formula, symmetry, system, method, remark, result
Mo, Im-3m, "free-standing 1.64 nm diameter [111] nanowire, 37 atoms per repeat", RPBE on rescaled r2SCAN geometries, -, density of states at the Fermi level 0.851 states/(eV atom)
amorphous HfO2 with 6.7 OH per nm², -, "reaction [C2F3O2]* + HfCl4 → Cl* + [C2F3O2]HfCl3* at a full inhibitor layer of CF3COOH (bound by CF3COOH + OH* → C2O2F3* + H2O; 4.2 per nm²), less one molecule per cell,, 1.19 nm² cell", r2SCAN+rVV10, an unconfirmed saddle; one patch of a glass that a learned potential made, Bader charge of the reacting O atom at the transition state -1.31 e; Bader charge of the reacting Cl atom at the transition state -0.72 e
hydroxylated (101) face of α-cristobalite (SiO2) bearing 4.9 Q³ silanols per nm², -, "etch step (*O)3Si(CH3) + HF(g) → (*O)2SiF(CH3) + *OH (HF breaking the Si-O back bond), 1.63 nm² cell", HSE06-D3(BJ)//r2SCAN+rVV10, r2SCAN+rVV10 missed its lab check on barriers, activation barrier (from the adsorbed state) 1.64 eV; transition-state energy (relative to the separated reactants) 1.05 eV; reverse barrier 0.48 eV
dissociation of adsorbed Al(CH2CHCH2)(N(CH3)2) into adsorbed Al(CH2CHCH2) and adsorbed N(CH3)2 on Al/Ni-terminated NiAl(110), -, -, harmonic transition-state theory on optB88-vdW//rev-vdW-DF2, the same calculation in rev-vdW-DF2 missed its lab check on barriers; the saddle has no imaginary mode on a rigid slab, "log10 of the forward rate constant in s⁻¹ (200 °C) 3.4; log10 of the forward rate constant in s⁻¹ (300 °C) 5.2; log10 of the forward rate constant in s⁻¹ (400 °C) 6.5; log10 of the backward rate constant in s⁻¹ (300 °C, per site at unit coverages) 11.7"
gas-phase reaction CrCp(CO)2(NO) → Cr(CO)2(NO) + Cp, -, -, a collision-limit estimate on r2SCAN-D4//PBE0-D3(BJ), not checked against measurements; the functionals disagree widely, log10 of an upper bound on the high-pressure rate constant in s⁻¹ (200 °C) -29.2; log10 of an upper bound on the high-pressure rate constant in s⁻¹ (300 °C) -20.1; log10 of an upper bound on the high-pressure rate constant in s⁻¹ (400 °C) -13.8
"Si-Ge bond breaking by H2O, with assistance from HF, in the water-solvated SiH2(GeH3)-GeH3 cluster model of SiGe", -, "3 further explicit waters, etchant at 1 mol/L, direct path with no adduct", PBE0-D3(BJ)/SMD//B3LYP-D4, this method missed its lab check; the change with temperature is unreliable; ωB97M-V's barriers for Ge and SiGe are far above those from measured etch rates, "log10 of the Eyring rate per bond in s⁻¹ (80 °C, 1 mol/L of etchant) -6.8"
β-Ga2O3, C2/m, "Be on Ga's site next to S on O's site, charge +3, at a 6-fold site of Ga and a 4-fold site of O, C1 but nearly Cs symmetry, atom: the defect's S, with 2 O, 1 Be and 1 Ga as neighbours", r²SCAN, the structure may be metastable in r2SCAN, "single-atom (Einstein) wavenumber (stiffest axis, with all other atoms held) 585 cm-1; single-atom (Einstein) wavenumber (middle axis, with all other atoms held) 554 cm-1; single-atom (Einstein) wavenumber (softest axis, with all other atoms held) 372 cm-1"
Si–Ge oxidation by HOCl(aq) in SiGe modeled as the Si(GeH3)(OH)2-GeH3 cluster, -, "3 further explicit waters, etchant at 1 mol/L, multistep oxidation", LC-ωPBE-D3(BJ)/SMD//B3LYP-D4, this method missed its lab check; the change with temperature is unreliable; ωB97M-V's barriers for Ge and SiGe are far above those from measured etch rates, "log10 of the Eyring rate per bond in s⁻¹ (80 °C, 1 mol/L of etchant) -3.8"
"In-Ga-Zn oxide (amorphous, 1:1:4 metal atomic ratio)", -, "In atom (bonded to 5 O; 2.52 Å from the defect) at interstitial H (charge -1; as a hydroxyl; nearest metals Zn at 2.5 Å, In at 2.5 Å, Zn at 2.6 Å, Zn at 2.6 Å and In at 2.7 Å)", r²SCAN, "such values missed their lab check, which had only other elements; a learned potential made the glass; it may ionize in a larger cell; metals trap two of the electrons, and in HSE06 such forms are almost never as stable as charge +1; includes a lasting rearrangement of the glass", quadrupole coupling C_Q of ¹¹⁵In -88 MHz; field-gradient asymmetry η 0.16
the reaction Mo(CO)2* → Mo(CO)* + CO* on Si-terminated Mo3Si(110), -, -, RPBE//rev-vdW-DF2, this method puts whole depositions too far uphill, reaction energy (each species adsorbed separately) 0.12 eV
cobalt monosilicide, No. 198, "self-supporting film (orientation (100), thickness 1.1 nm), 20 atomic layers, both faces Co/Si-terminated and cut 0.87 Å above the next Co/Si layer, with 5.2 O atoms/nm² adsorbed in an ordered layer on the top face", RPBE on rescaled r2SCAN geometries, another spin state competes, largest atomic magnetic moment 0.71 μB; lowest atomic magnetic moment (negative if opposed to the largest) -0.02 μB; net sum of the atomic magnetic moments (per 21-atom cell) 1.64 μB
pseudomorphic Pt/V(110), -, 2 monolayers, r2SCAN+rVV10, the slab's magnetism may be an artefact, work function 5.93 eV; shortest distance from the first layer to substrate V 2.58 Å; Bader charge per atom of the first layer -0.42 e; magnitude of the top layer's Hirshfeld spin moment per atom 0.00 μB; top layer's d-band centre relative to the Fermi level -2.34 eV
hydrogen-covered (000-1) surface of 4H-SiC, -, "reaction SiH4(g) + H* → SiH3* + H2(g) (exchange with a surface group; the molecule's Si atom gives one of its own H atoms to the leaving group, and takes the surface's) at a surface C atom, 0.98 nm² cell", HSE06-D3(BJ)//r2SCAN+rVV10 with a ωB97M-V cluster correction, not checked against measurements; a higher saddle may lie on the way; an unconfirmed saddle, "activation barrier (from the adsorbed state) 3.06 eV; transition-state energy (relative to the separated reactants) 2.84 eV; reverse barrier (from the adsorbed products) 3.18 eV; overall barrier (largest rise from any state to a later one, desorption included) 3.06 eV"
Cu(111) (clean surface), -, "ordered monolayer of the carboxylic acid C3H6O2 (R-COOH → RCOO* + ½ H2, R = ethyl)", BEEF-vdW on rev-vdW-DF2 geometries, "not checked against measurements; a small difference, which magnifies errors", "reaction energy per added molecule (on going from 3.64 to 4.55 per nm², negative if favourable) -0.8 eV; reaction energy per added molecule (on going from 4.55 to 5.21 per nm², negative if favourable) 0.3 eV"
dissociative electron capture by gaseous AlF2 to give AlF + F⁻, -, -, PBE0-D3(BJ)//ωB97X-D3(BJ), not checked against measurements, thermochemical threshold energy at 0 K 1.28 eV
"Zr-doped Pca21 HfO2, 50% of cation sites, with (010)-layered dopants occupying adjacent cation planes in sequence", -, "stress-free, Hf16Zr16O64 cell, uniform polarization reversal with the polar and spacer layers swapping roles", r²SCAN, the same calculation in r2SCAN+rVV10 missed its lab check; another path to the same state is lower; real films switch at far lower fields, intrinsic coercive field from the path's steepest slope (forward) 14.1 MV/cm; intrinsic coercive field from the path's steepest slope (backward) 13.9 MV/cm